Calculated properties

crystal & symmetry & system & method & remark & result \\
\hline
bare TiN(100) & - & F atom (in C4F6; bonded to C, and to Ti of the surface; one of 2 alike) of reacted octafluorocyclobutane (split into C4F6 (on Ti) and 2 × F (on Ti)), coverage 0.86 per nm² & r2SCAN ΔSCF on r2SCAN+rVV10 geometries & not checked against measurements; other products may be lower & core-level F 1s binding-energy shift (relative to F bonded to C in gaseous C4F8, after adding the adsorbate-free surface's work function) -3.40 eV; initial-state part of the F 1s shift (relative to F bonded to C in gaseous C4F8, after adding the adsorbate-free surface's work function) -0.77 eV; final-state (screening) part of the F 1s shift (relative to F bonded to C in gaseous C4F8, after adding the adsorbate-free surface's work function) -2.63 eV \\
pristine (101) facet of anatase TiO$_{2}$ & - & etch step *Ti + *OH + HCl(g) → *Ti-Cl + H2O(g) (HCl turning OH into H2O; once the site has reacted with 1 HCl), 1.16 nm^2 surface supercell & ωB97M-V//r2SCAN+rVV10 & not checked against measurements; the barrier may be largely the molecule's release from another site & activation barrier (from the adsorbed state) 0.63 eV; transition-state energy (relative to the separated reactants) -0.01 eV; reverse barrier (from the adsorbed products) 0.60 eV; overall barrier (largest rise from any state to a later one, desorption included) 0.73 eV \\
gas-phase dissociative ionization e⁻ + ZnEtI → ZnI⁺ + C2H5 + 2 e⁻ & - & - & PBE0-D3(BJ)//ωB97X-D3(BJ) & not checked against measurements & thermochemical threshold energy at 0 K 11.03 eV \\
breakdown of RuO(CH$_{2}$CHCHCH$_{2}$) already adsorbed on ruthenium (10$\bar{1}$5) into RuO* and CH$_{2}$CHCHCH$_{2}$* & - & - & harmonic transition-state theory on optB88-vdW//rev-vdW-DF2 & the same calculation in rev-vdW-DF2 missed its lab check on barriers; a bond is so stretched that an adsorbate may be little more than its pieces; the path may not begin at the reactant's pose; no saddle, as the path falls straight to the products & log10 of the forward rate constant in s⁻¹ (200 °C) 10.3; log10 of the forward rate constant in s⁻¹ (300 °C) 10.6; log10 of the forward rate constant in s⁻¹ (400 °C) 10.8 \\
Al + S system (two neutral atoms in free space) & - & lowest-lying state found, measured from the free-atom dissociation limit & scalar-relativistic r2SCAN & not checked against measurements & interaction energy (1.5 Å apart) 2.692 eV; interaction energy (1.6 Å apart) -0.495 eV; interaction energy (1.8 Å apart) -3.647 eV \\
bare Mo(110) & - & bis(ethylcyclopentadienyl)ruthenium adsorbed on a full inhibitor layer of butanal (bound by butanal → C4H7O* + ½ H2; 5.9 per nm²), less one molecule per cell,, 1.54 nm² cell & r2SCAN+rVV10 & not checked against measurements & molecular adsorption energy (negative if bound) -0.70 eV \\
decomposition of surface-bound BH$_{3}$ to surface-bound BH$_{2}$ and H on Rh(111) with 7.0 coadsorbed Cl atoms per nm² & - & cell cross-section 1.01 nm^2 & harmonic transition-state theory on RPBE//rev-vdW-DF2 & any barrier to entering the layer is left out & log10 of the reaction probability per collision from the gas (300 °C, if the layer doesn't block it) 0.0 \\
reaction Al(dmap)I2* → Al(dmap)I* + I* on Al/Ni-terminated NiAl(110) & - & dmap: 1-dimethylamino-2-propoxide & RPBE//rev-vdW-DF2 & the barrier may be far too high, as the path may not begin at the reactant's lowest pose; the path may not begin at the reactant's pose; no saddle was found on the path & energy of the proposed path's top relative to the gas-phase reactant 0.34 eV \\
amorphous Al$_{2}$O$_{3}$ with a surface OH density of 7.2 nm⁻² & - & Cl atom (bonded to Al; accepting 2 H bonds from O) of intact adsorbed AlMe2Cl, adsorbed at a surface density of 0.90 × 10¹⁴ per cm² & r2SCAN+rVV10 & one small patch, and a learned potential made the glass; the surface is metastable, as it has a lower form; a bond of the surface opens & bond length Cl-Al 2.24 Å; shortest hydrogen-bond length from H to its acceptor (accepted from O) 2.15 Å; height above the adsorbate-free surface's top heavy atom -0.4 Å \\
amorphous InGaZnO$_{4}$ with a low mass density of 5.53 g cm⁻³ & - & Ga atom (neighbours O at 1.80, 1.81 and 1.85 Å; nearest metal In at 3.01 Å; 1.34 Å from the defect) at an O vacancy (charge +1; the missing O was bonded to 2 In and 1 Ga; nearest metals Ga at 1.3 Å, In at 1.9 Å, In at 2.7 Å, Ga at 3.3 Å and Zn at 3.6 Å) & LAK on r2SCAN geometries & a learned potential made the glass; this form is never the stable one in HSE06 & net s spin on the atom (in its PAW sphere) 0.046 electrons; net p spin on the atom (in its PAW sphere) 0.074 electrons; net d spin on the atom (in its PAW sphere) 0.014 electrons \\
an isolated pair of neutral Be and O atoms & - & lowest electronic state found, relative to the separate atoms & scalar-relativistic MP2 & not checked against measurements & interaction energy (0.4 Å apart) 171.2 eV; interaction energy (0.45 Å apart) 128.8 eV; interaction energy (0.5 Å apart) 100.1 eV; interaction energy (0.6 Å apart) 62.97 eV; interaction energy (0.7 Å apart) 35.86 eV; interaction energy (0.8 Å apart) 17.52 eV \\
Cl-terminated Si(001)-(2×1) with rebonded SB steps & - & reaction GeH4(g) + Cl* → GeH3* + HCl(g) (exchange with a surface group; the two bonds swap partners) at a surface Si atom that is rebonded to a step, periodic surface cell, 4.73 nm² & transition-state theory on ωB97M-V//r2SCAN+rVV10 & not checked against measurements & log10 of the rate constant of crossing the barrier in s⁻¹ (from the adsorbed state, 800 °C) 3.7 \\
beta-Ga2O3 & C2/m & N on O's site, on the O site with 3 Ga neighbours at a mean 1.87 Å, net spin 1 μB at charge 0 and 0 μB at charge -1, in a metastable form at charge -1 & r2SCAN meta-GGA & the host also self-traps holes; such values missed their lab check & emission width at 0 K (hole capture at charge -1) 0.53 eV \\
orthorhombic (oIII, Pca2_1) ZrO$_{2}$ with 3.12% of its oxygen sites left vacant without charge compensation & - & 0% biaxially strained (001) film, modeled with a cell of Zr$_{32}$O$_{62}$ & HSE06 on r2SCAN+rVV10 geometries & not checked against measurements & theoretical band gap (counting any defect levels) 2.22 eV \\
amorphous MoO3 with 4.1 OH per nm² (a model of molybdenum's native oxide) & - & MoO2Cl2 adsorbed on a full inhibitor layer of butanethiol (bound by BuSH + OH* → C4H9S* + H2O; 4.1 per nm²), less one molecule per cell,, 1.46 nm² cell & transition-state theory on HSE06-D3(BJ)//r2SCAN+rVV10 & not checked against measurements; one patch of a glass that a learned potential made; with estimated vibrations & Arrhenius activation energy of molecular desorption (400 °C) 0.96 eV; log10 of the rate constant of molecular desorption in s⁻¹ (250 °C) 7.9; log10 of the rate constant of molecular desorption in s⁻¹ (400 °C) 9.9; log10 of the rate constant of molecular desorption in s⁻¹ (550 °C) 11.2 \\
TaF$_{2}$_ads → TaF_ads + F_ads on aluminum-terminated Al$_{3}$Ta(110) & - & - & rev-vdW-DF2 & this method puts whole depositions too far uphill & reaction energy (each species adsorbed separately) 0.22 eV \\
gas-phase dissociation TiCpH → TiH + Cp & - & - & ωB97M-V//ωB97X-D3(BJ) & not checked against measurements & bond dissociation energy at 0 K 4.37 eV \\
decomposition of the MoO adsorbate to Mo and O adatoms on silicon-terminated Mo$_{3}$Si(110) & - & - & r2SCAN+rVV10//rev-vdW-DF2 & this method puts whole depositions too far uphill & reaction energy (each species adsorbed separately) 0.66 eV \\
gaseous AsMe2(NCO)⁺ & - & doublet, cation of: (isocyanato)dimethylarsine & ωB97X-D3(BJ) & - & Hirshfeld charge on the As atom 0.61 e; Hirshfeld charge on each methyl ligand 0.18 e; Hirshfeld charge on the isocyanato ligand 0.03 e; Hirshfeld spin population on the As atom 0.61; Hirshfeld spin population on each methyl ligand 0.11; Hirshfeld spin population on the isocyanato ligand 0.18 \\
parallel bilayer of boron phosphide on WS2 sliding from AbA Bc to AbA Ca stacking & - & site order bottom to top, uppercase = anion, coherently strained layers & optB86b-vdW & not checked against measurements; sensitive to the choice of valence shells & interlayer binding energy (in AbA Bc stacking) 25.00 meV/Å² \\
Ti-doped m-HfO$_{2}$ (P21/c), 6.25 cat% Ti & - & ε$_{xx}$ = ε$_{yy}$ = -1% referred to the polar phase's (111) plane, this phase's own lowest-energy orientation, one SQS realization, Hf$_{30}$Ti$_{2}$O$_{64}$ & HSE06 on r2SCAN+rVV10 geometries & not checked against measurements; the monoclinic phase is strongly distorted & highest filled level relative to the polar Pca21 film's (aligned at the anions) -0.13 eV; lowest empty level relative to the polar Pca21 film's (aligned at the anions) 0.12 eV \\
dissociation of SiH$_{2}$N(C(CH$_{3}$)(NCH$_{3}$))(CH$_{3}$)* into Me-amd* and SiH$_{2}$* on Si-terminated CoSi$_{2}$(111) & - & Me-amd: N,N'-dimethylacetamidinate & harmonic transition-state theory on rev-vdW-DF2 & this method missed its lab check on barriers & log10 of the forward rate constant in s⁻¹ (200 °C) 4.7; log10 of the forward rate constant in s⁻¹ (300 °C) 6.1; log10 of the forward rate constant in s⁻¹ (400 °C) 7.0; log10 of the backward rate constant in s⁻¹ (300 °C, per site at unit coverages) 7.6 \\
elementary step Ta(CH$_{3}$O)$_{2}$(NH)* → Ta(CH$_{3}$OH)(CH$_{3}$O)N* on the N termination of ε-TaN(10$\bar{1}$1) & - & - & optB88-vdW//rev-vdW-DF2 & the same calculation in rev-vdW-DF2 missed its lab check & activation barrier from the adsorbed reactant 1.91 eV \\
wurtzite ZnO(0001), hydroxylated (5.6 bridging OH nm⁻²), after HF uptake of 7.4 nm⁻² & - & 1.08 nm^2 surface supercell & r2SCAN+rVV10 & a rebuilt layer, which a real surface needn't reach; the polar slab has an unscreened field & number of broken back bonds in the cell 15 \\
m-zirconia & - & point defect Nb$_{\mathrm{Zr}}$ & HSE06 hybrid DFT & less sure for a partly filled d or f shell; the host's gap may be too narrow; this method missed its lab check & transition level above valence band (+1/0) 3.85 eV; transition level below conduction band (+1/0) 1.42 eV; transition level above valence band (0/-1) 4.47 eV; transition level below conduction band (0/-1) 0.79 eV \\
one Hf atom filling a single Ni vacancy 1.7 Å beneath the Ni/Si-terminated (111) facet of NiSi & - & unit cell with b < a < c, Hf leaves the site during geometry optimization & BEEF-vdW on rescaled rev-vdW-DF2 geometries & the same calculation in rev-vdW-DF2 missed its lab check on pure metals; a host atom moved far off its site & substitution energy (Hf taken from solid Hf, Ni returned to ferromagnetic solid Ni) 0.77 eV \\
amorphous SiO2 with 4.1 OH per nm² & - & etch step (*O)2SiF2 + HF(g) + HF(g) → (*O)SiF3 + *OH + HF(g) (HF breaking the Si-O back bond, with a second HF as the proton's relay), at a site where one Si atom starts bonded to F at 1.58, F at 1.58, O at 1.59, O at 1.61 Å, 1.45 nm² cell & transition-state theory on RPBE//r2SCAN+rVV10 & r2SCAN+rVV10 missed its lab check on barriers; one patch of a glass that a learned potential made; one site of one small amorphous model; the reference surface relaxed to a lower form; the surface is metastable, as it has a lower form & log10 of the rate constant of crossing the barrier in s⁻¹ (from the adsorbed state, 25 °C) -7.6; log10 of the rate constant of crossing the barrier in s⁻¹ (from the adsorbed state, 250 °C) 0.4; log10 of the rate constant of crossing the barrier in s⁻¹ (from the adsorbed state, 600 °C) 4.6 \\
O + La system (two neutral atoms in free space) & - & lowest state found, classical two-body scattering using the repulsive portion of V(R), COM collision energy & scalar-relativistic MP2 & not checked against measurements; less sure, as one determinant describes the pair poorly; the basis may hold a barely bound electron too tightly & momentum-transfer cross section (at 3000 eV) 0.431 Å² \\
gaseous InF3(NCMe) & - & name: (acetonitrile)trifluoroindium & r2SCAN-D4//ωB97X-D3(BJ) & not checked against measurements & vertical ionization energy 11.44 eV; adiabatic ionization energy 10.92 eV; vertical electron affinity 0.36 eV; adiabatic electron affinity (the anion is in loosely held pieces) 2.06 eV; anion vertical detachment energy (the anion is in loosely held pieces) 4.23 eV \\
ferroelectric lithium niobate & - & point defect Si$_{\mathrm{O}}$ & DD-RSH-CAM & a further charge may be stable & highest stable charge 6 e; lowest stable charge -2 e \\
CH$_{3}$O_ads → HCHO_ads + H_ads on silicon-terminated NbSi$_{2}$(10$\bar{1}$2) & - & - & harmonic transition-state theory on rev-vdW-DF2 & this method missed its lab check on barriers & log10 of the forward rate constant in s⁻¹ (200 °C) -2.7; log10 of the forward rate constant in s⁻¹ (300 °C) -0.1; log10 of the forward rate constant in s⁻¹ (400 °C) 1.7 \\
amorphous In-Ga-Zn-O (In:Ga:Zn = 4:1:1) & - & O atom (bonded to 1 In and 2 Ga; 3.80 Å from the defect) at an O vacancy holding one H (charge +1; as H on metal; the missing O was bonded to 3 In and 1 Ga; nearest metals In at 2.1 Å, Ga at 2.2 Å, In at 2.3 Å, In at 2.7 Å and Zn at 3.0 Å) & LAK on r2SCAN geometries & such values missed their lab check; a learned potential made the glass & quadrupole coupling C_Q of ¹⁷O 4.01 MHz \\